Calculated properties

- rhombohedral Cu2Zn3Ga3 (No. 155), same cell size and shape as Ag2Zn3Ga3: DFT (PBEsol) average nearest-neighbor distance ⟨dNN⟩ 2.577 Å, mean bond length between the Cu site and its 12 nearest neighbours 2.806 Å
- orthorhombic MoW3S8 (No. 44), [100] axis strained uniaxially by -1.5%: rev-vdW-DF2 (remark: doubtful) CBM effective mass 0.55 m_0
- orthorhombic RuNiCu (No. 44), under 10 GPa pressure: DFT-LDA DOS within ~0.2 eV of EF 1.357 states/eV per atom, Fermi velocity averaged over the Fermi surface 2.218 10⁵ m/s
- orthorhombic CuSn2Te3 (No. 71), [100] axis strained uniaxially by +1.2%: PET-OMAD-S (machine-learned potential) energy difference ΔE with respect to the unstrained lattice 0.629 meV atom⁻¹, longitudinal stress in uniaxial tension (+) or compression (−) 0.630 GPa
- tetragonal NiPtCo6 (No. 129): DFT (PBEsol) magnetic moment 1.37 μB/atom
- PdPt6Au2In3 (P3m1): MACE-MPA-0 (machine-learned potential) C11 229.4 GPa, C12 154.9 GPa, C13 106.7 GPa, C33 236.4 GPa, C44 14.65 GPa
- Zn3InGaSe6 (R3): SevenNet-0 (machine-learned potential) C44 15.47 GPa, ν (Hill average) 0.290, polycrystalline longitudinal sound velocity 3.395 km/s, aggregate shear-wave velocity VS 1.847 km/s, Debye temperature from elastic constants 207.8 K
- orthorhombic Ga2SbAs (No. 65): HSE06 hybrid DFT (remark: doubtful: a label or description may not fit the structure that was computed) calculated band gap 0.74 eV [expt.: GaAs0.5Sb0.5 (alloy, F-43m): band gap = 0.81 eV]